Calculated properties

1. B_Si with additional H near the SiO2/Si(001) interface of model 2, 2.8 angstroms inside the silicon from interface 1: HSE (remark: one site in one model; this method missed its lab check) isotropic part of the 29Si hyperfine tensor at the atom with the largest spin, charge state -1 -142.5 MHz
2. HCl adsorbed on clean Ge(100)-p(2×2) with tilted dimers, 6.3 molecules nm⁻², removal of one surface atom as GeH2Cl(g), 1.28 nm² supercell: RPBE//r2SCAN+rVV10 (remark: not checked against measurements; a rebuilt layer, which a real surface needn't reach; an upper bound) lowest removal energy found among the sites, with any ligands supplied by the surface 2.03 eV
3. the aqueous oxidation of the Ga-As bond of GaCl2(H2O)-AsH2 (a cluster model of GaAs) by Br2, 3 further explicit waters, etchant at 1 mol/L, multistep oxidation: LC-ωPBE-D3(BJ)/SMD//B3LYP-D4 (remark: this method missed its lab check; the change with temperature is unreliable; the metal has fewer neighbors than in many solids, so may react far more easily than its film; the metal may hold too few waters; ωB97M-V's barriers on metals are below measured ones) log10 of the pseudo-first-order Eyring rate constant per bond in s⁻¹ at 80 °C and 1 mol/L etchant 11.2
4. ordered GeSe0.25S0.75 in P-1, triclinic, germanium-site titanium, chemically ordered alloy, 2i site, 3 S neighbors, mean bond length 2.44 Å: HSE (remark: this method missed its lab check on levels) zero-phonon energy for electron capture at a centre of charge +1 0.99 eV, relaxation energy for electron capture in charge state +1 0.22 eV, average phonon energy ⟨ħω⟩ for electron trapping at a defect of charge +1 34 meV, Huang–Rhys factor (lower bound) for electron capture in the +1 charge state 6.4, classical barrier for electron capture by multiphonon emission at a center of charge +1 0.70 eV, PL peak position for radiative electron capture by the +1 charge state 0.78 eV
5. Ga vacancy near the interface of SiO2 on the polar faces of GaN, in GaN, 0.6 Å from interface 1 (GaN (0001), Ga face, against SiO2), 3 N + 1 O neighbours: HISS (remark: one site in one model; includes a wider rearrangement of the stack; the carrier is trapped on other atoms nearby; the same calculation in HSE06 missed its lab check) effective Hubbard correlation energy U of the defect at charge +1 2.50 eV
6. AlN in the flat-layer P6_3/mmc-type hexagonal structure (planarity imposed), with Mg on 8.33% and Si on 8.33% of cation sites, in-plane lattice fixed to that of wurtzite (0001) at -2% biaxial strain, one Al40Mg4Si4N48 special quasirandom structure: HSE06 on r2SCAN+rVV10 geometries (remark: not checked against measurements) ΔE relative to the wurtzite film 577.1 meV per formula unit
7. zinc monoxide (ZnO), zinc-site iridium, charge +2, spin 1/2, about Cs symmetry, nucleus: O with 4 Zn at 1.94 to 1.98 Å, 3.93 Å from the atom with the most spin: PBEsol on HSE06 geometries (remark: sensitive to the k-mesh; rough, as it's sensitive to the k-mesh) isotropic ¹⁷O hyperfine constant A_iso -15.9 MHz, ¹⁷O dipolar hyperfine coupling T (A∥ = a_iso + 2T) -1.55 MHz
8. wurtzite AlN(0001) sandwiched between short-circuited Ru(0001) electrodes, 8 cation planes thick, hcp Ru strained to fit the film, abrupt single-domain model, with 2/3 N added for each outermost cation at its top interface: r2SCAN+rVV10 (remark: not checked against measurements) change in mean electron barrier of both interfaces on polarization reversal (Pup − P_down) 0.58 eV, Eup − E_down per unit area -1.78 J/m2, V_top for equally stable P↑ and P↓ states (first order) 0.64 V
9. Si0.5Ge0.5(100) with each dimer bearing OH at its Si end and H at its Ge end, on alternating sides from dimer to dimer along the row, band of the bend of GeH bonded to three Si (2 modes per cell) at the reacting site before the step O-H* + SiMe3(NMe2) → O-SiMe3* + HNMe2, 1.2 nm² surface cell: r2SCAN+rVV10 (remark: one random arrangement of the alloy) harmonic vibrational frequency of the band's lowest mode 548 cm^-1, max. harmonic freq. in the band 573 cm^-1
10. reaction cyclo[CH2CH2CH2CHCH]* → cyclo[CH2CH2CHCHCH]* + H* on Mo/N-terminated β-Mo2N(001): rev-vdW-DF2 (remark: not checked against measurements) reaction energy for separately adsorbed reactants and products -0.47 eV
11. near-interfacial Ag_i defect in an a-Al2O3/a-InGa3Zn2O8 stack, 1.5 Å into the amorphous InGa3Zn2O8 from interface 2, bonded to 4 O at charge +3, bonded to 3 O + 1 Zn at charge +1, Fermi level at the VBM of amorphous InGa3Zn2O8, against fcc Ag: HISS (remark: one site in one model; includes a wider rearrangement of the stack; the defect moves or rebonds away from this site; not converged with the cell's size; a hybrid's energy for a metal is a doubtful reference; not checked against measurements) defect formation energy in charge state +3 -4.44 eV, defect formation energy in charge state +2 -3.36 eV
12. freestanding ZrO2 membrane with (100) faces and 6 cation layers, derived from the polar oIII polymorph (Pca2_1), polar along c, 1×2 lateral cell, bare faces, 2 In for Zr with 1 O vacancy per 51 Å², dopants in the innermost layers: r2SCAN+rVV10 (remark: not checked against measurements; the doped film is only metastable) layer-resolved mean bond-vector change on doping, cation layer 1 from either surface, face-averaged 0.18 Å, layer-resolved mean bond-vector change on doping, cation layer 2 from either surface, face-averaged 0.22 Å, layer-resolved mean bond-vector change on doping, cation layer 3 from either surface, face-averaged 0.22 Å
13. OH-terminated m-HfO2(-111) (terminal OH: 2.3 nm⁻², bridging OH: 2.3 nm⁻²), C atom (bonded to 3 H and C) of intact adsorbed HNEtMe, at a coverage of 0.76/nm²: r2SCAN on r2SCAN+rVV10 geometries ground-state Bader charge of C -0.07 e, Bader charge on C in the core-hole state, including the charge of the hole -1.12 e, ΔN_Bader of the adsorbate (core-hole state minus ground state, overestimates charge transfer) 0.09
14. gaseous GaMe2(hmds), name: (bis(trimethylsilyl)amido)dimethylgallium: G0W0@ωB97X-D3(BJ)//ωB97X-D3(BJ) (remark: not checked against measurements) binding energy of occupied level 20 counted down from the HOMO, degenerate levels counted once 24.5 eV, binding energy of occupied level 21 counted down from the HOMO, degenerate levels counted once 25.5 eV, binding energy of occupied level 22 counted down from the HOMO, degenerate levels counted once 25.6 eV
15. amorphous phase of In-Ga-Zn-O with 2:1:3 cation stoichiometry, O atom (neighbours Zn at 1.94 Å (which has 4 O), In at 2.14 Å (5 O), In at 2.18 Å (6 O), In at 2.32 Å (4 O); 3.45 Å from the defect) at an O vacancy holding one H (charge -1; as H on metal; the missing O was bonded to 2 In and 2 Zn; nearest metals Zn at 1.5 Å, In at 1.7 Å, Zn at 2.1 Å, In at 2.5 Å and In at 3.5 Å): LAK ΔSCF on r2SCAN geometries (remark: not checked against measurements; a learned potential made the glass; it may ionize in a larger cell; metals trap two of the electrons, and in HSE06 such forms are almost never as stable as charge +1; without the cell's charged background, about 0.2 eV higher per unit of positive charge) O 1s core-level binding energy shift relative to the O average in the defect-free film -0.01 eV
16. amorphous InGaZnO4 quenched at 3 K/ps, O atom (bonded to 3 In and 1 Ga; to 2 In and 1 Ga without the defect; 2.58 Å from the defect) at an O vacancy with one H 4.4 Å away (charge +1; as H on metal; the missing O was bonded to 2 Ga and 1 Zn; the metals nearest to the vacant site are Ga at 1.8 Å, Ga at 2.0 Å, Zn at 2.7 Å, Zn at 2.9 Å and Zn at 3.2 Å): HSE06 on r2SCAN geometries (remark: such values missed their lab check; a learned potential made the glass) ¹⁷O QCC (C_Q) 3.48 MHz
17. the gas-phase abstraction WH2Cp2 + Br → WHCp2 + HBr: PW6B95-D3(BJ)//ωB97X-D3(BJ) (remark: the same calculation in ωB97M-V missed its lab check on activation energies; the saddle lies below the separated products; strong spin-orbit coupling is left out) doublet TS enthalpy relative to isolated reactants (T = 298 K) -87.3 kJ/mol
18. reaction Ni(iPr-dad)2* → Ni(iPr-dad)* + iPr-dad* on Al/Ni-terminated NiAl(110) precovered with 21.9 Ni per nm², 1.64 nm² cell, iPr-dad: 1,4-diisopropyl-1,4-diazabutadiene: harmonic transition-state theory on optB88-vdW//rev-vdW-DF2 (remark: the same calculation in rev-vdW-DF2 missed its lab check on clean surfaces' barriers; the barrier may be far too high, as the path may not begin at the reactant's lowest pose; the program warned about an electronic state; DFT didn't follow the whole path; may be too fast, as any rise to the separated fragments isn't counted) log10 of the forward rate coefficient in s⁻¹ at 200 °C 5.4, log10 of the forward rate coefficient in s⁻¹ at 300 °C 6.8, log10 of the forward rate coefficient in s⁻¹ at 400 °C 7.8, log10 of the fraction of gas-phase collisions with the surface that lead to reaction at 300 °C 0.0
19. bimolecular gas-phase insertion step GeH2 + Si(CH3)4 → CH3GeH2Si(CH3)2CH3: CCSD(T)//ωB97X-D3(BJ) (remark: the same calculation in ωB97M-V missed its lab check on activation energies; its basis overbinds saddles with such heavy atoms, so the barrier is probably too low) ΔH‡ (298 K, singlet path, vs. separated reactants) 62.0 kJ/mol
20. bond scission in MoO2Br2* giving MoO2Br* + Br* on Si-terminated tetragonal MoSi2(112) after adsorption of an additional 16.9 Si atoms nm⁻², supercell area of 1.24 nm²: harmonic transition-state theory on optB88-vdW//rev-vdW-DF2 (remark: the same calculation in rev-vdW-DF2 missed its lab check on clean surfaces' barriers; the surface itself rearranges; the layer rearranges into a lower form than its reference; the layer has a lower arrangement that the search missed; counts from the reactant's rearranged layer; the top may be too high, as its layer is in a higher form than the reactant's; may be too fast, as any rise to the separated fragments isn't counted) log10 of the forward rate coefficient in s⁻¹ at 200 °C 11.9, log10 of the forward rate coefficient in s⁻¹ at 300 °C 12.0, log10 of the forward rate coefficient in s⁻¹ at 400 °C 12.1
21. reaction SiF2(NH2)(N(SiH3)2) + H2O2 → SiF2(NH2)(OOH) + SiH3(NHSiH3) in aqueous solution, undissociated solutes at 1 mol L⁻¹ in pure water, no explicit solvent molecules: DLPNO-CCSD(T)/CBS//B3LYP-D4 plus ωB97M-V/SMD solvation (remark: checked against only a few measurements) free-energy change ΔG from reactants to products at 25 °C -11.9 kJ/mol
22. monoclinic gallium sesquioxide, gallium-site silicon neighboring gallium-site zinc, q = 0, 4-coordinate Ga site, point group C1: HSE06 at r2SCAN's lattice average distance between the defect Si atom and 4 neighboring O atoms 1.647 Å
23. AlH(acac)/Al-terminated Ni2Al3(10-11), acac: acetylacetonate: rev-vdW-DF2 (remark: this method missed its lab check) formation energy relative to Al(s), CH4(g), H2O(g) and H2(g) 1.64 eV
24. interstitial H close to the a-SiO2/(010)-oriented β-Ga2O3 interface, 3.4 Å into the amorphous SiO2 from interface 1, bonded to 1 O at charge +1, bonded to 1 Si at charge -1, Fermi level at the VBM of β-Ga2O3, against H2 molecules: HSE (remark: one site in one model; its depth differs with its charge; not checked against measurements) defect formation energy in charge state +1 -3.59 eV, defect formation energy in charge state -1 4.93 eV